Simulation summary

| Compound | Symmetry | Functional | Phonon free energy at 50 K [meV/atom] | Phonon free energy at 100 K [meV/atom] | Phonon free energy at 200 K [meV/atom] | Phonon free energy at 298 K [meV/atom] | Phonon free energy at 600 K [meV/atom] | Phonon free energy at 1000 K [meV/atom] |
|---|---|---|---|---|---|---|---|---|
| LaAl(PO4)2 | P-3 | r2SCAN | 94 | 93 | 86 | 72 | 1 | -145 |
| EuGa2Si2O8 | P-3 | r2SCAN | 82 | 80 | 70 | 53 | -30 | -193 |
| Sr2YSbO6 | R-3 | r2SCAN | 57 | 55 | 42 | 22 | -79 | -269 |
| Bi2Se3 | P21/m | r2SCAN+rVV10 | 17 | 8 | -23 | -66 | -242 | -536 |
| CaTi4(AsO4)6 | R-3 | r2SCAN | 77 | 75 | 66 | 51 | -31 | -193 |
| Nd2SnS5 | Pbam | r2SCAN | 35 | 31 | 14 | -14 | -141 | -369 |
| OsSbTe | P21/c | r2SCAN | 29 | 26 | 7 | -23 | -158 | -397 |
| Gd(SeO3)Cl | Pnma | r2SCAN | 55 | 51 | 35 | 11 | -102 | -307 |